* Sn2Ge2SeS2Te (No. 6), under uniaxial strain of +1.6% in the [001] direction, other dimensions fixed: rev-vdW-DF2 ⟨dNN⟩ 2.596 Å, shortest Te nearest-neighbour distance 2.882 Å, first-shell Te bond distance (max.) 2.926 Å
* V3W4N7 (No. 156), under uniaxial strain of +1.6% in the [0001] direction, other dimensions fixed: r²SCAN ⟨dNN⟩ 2.134 Å, shortest V nearest-neighbour distance 2.085 Å, first-shell V bond distance (max.) 2.135 Å
* SnGeHf2O6, sheet, +0.5% biaxial strain in its plane: r²SCAN ⟨dNN⟩ 2.047 Å, geometric thickness (center to center of the outermost atoms) 4.218 Å, shortest Ge nearest-neighbour distance 1.992 Å, first-shell Ge bond distance (max.) 1.992 Å
* MoCoGe (No. 189), lattice parameters set to TiCoGe values: GGA-PBEsol ⟨dNN⟩ 2.425 Å, average of the 15 shortest interatomic distances from the Mo site 2.849 Å
* ordered GeS0.8Se1.2 (No. 164), under biaxial strain of +3.6% in the (0001) plane, other dimensions fixed: rev-vdW-DF2 ⟨dNN⟩ 2.564 Å, shortest S nearest-neighbour distance 2.511 Å, first-shell S bond distance (max.) 2.522 Å
* TiMoSi (No. 189), lattice parameters set to TiCoSi values: GGA-PBEsol ⟨dNN⟩ 2.370 Å, average of the 12 shortest interatomic distances from the Mo site 2.605 Å
* SrZrSi2 (No. 38), under biaxial strain of +1% in the (001) plane, other dimensions fixed: GGA-PBEsol ⟨dNN⟩ 2.681 Å, shortest Zr nearest-neighbour distance 2.823 Å, first-shell Zr bond distance (max.) 2.829 Å
* ordered InAs0.5Sb0.5 (No. 115), under biaxial strain of +3% in the (001) plane, other dimensions fixed: GGA-PBEsol ⟨dNN⟩ 2.759 Å, shortest Sb nearest-neighbour distance 2.847 Å, first-shell Sb bond distance (max.) 2.847 Å
* NbP (I41md), +1.5% biaxial strain in the (100) plane, other dimensions held: GGA-PBEsol ⟨dNN⟩ 2.543 Å, shortest Nb nearest-neighbour distance 2.540 Å, first-shell Nb bond distance (max.) 2.548 Å
* monoclinic NaOH (P21/m), +3% uniaxial strain along [010], other dimensions held: GGA-PBEsol ⟨dNN⟩ 1.424 Å, shortest Na nearest-neighbour distance 2.306 Å, first-shell Na bond distance (max.) 2.791 Å
* Zr3TiO6Te2 (No. 6), lattice parameters set to Zr3TiO6Se2 values: r²SCAN ⟨dNN⟩ 2.111 Å, first-shell ⟨d⟩ at the Te site 2.798 Å
* orthorhombic Bi2SiO5 (No. 36), +1.2% shear, axes [001] and [100]: GGA-PBE ⟨dNN⟩ 1.916 Å, shortest O nearest-neighbour distance 1.622 Å, first-shell O bond distance (max.) 2.319 Å
* Mg2Cd2HgSe5 (No. 156), under biaxial strain of +3% in the (11-20) plane, other dimensions fixed: GGA-PBE ⟨dNN⟩ 2.694 Å, shortest Se nearest-neighbour distance 2.656 Å, first-shell Se bond distance (max.) 2.775 Å
* Sb2S3, 2D sheet: LDA ⟨dNN⟩ 2.506 Å, geometric thickness (center to center of the outermost atoms) 4.941 Å, cell parameter a 3.787 Å, b 10.62 Å, first-shell ⟨d⟩ at the S site 2.737 Å
* KZnP (No. 194), under biaxial strain of +2% in the (0001) plane, other dimensions fixed: GGA-PBE ⟨dNN⟩ 2.779 Å, shortest K nearest-neighbour distance 3.514 Å, first-shell K bond distance (max.) 3.514 Å
* Ga2Sb2SeTe5 (No. 8), lattice parameters set to In2Sb2SeTe5 values: PBE+D3(BJ) ⟨dNN⟩ 2.754 Å, average of the 6 shortest interatomic distances from the Ga site 3.015 Å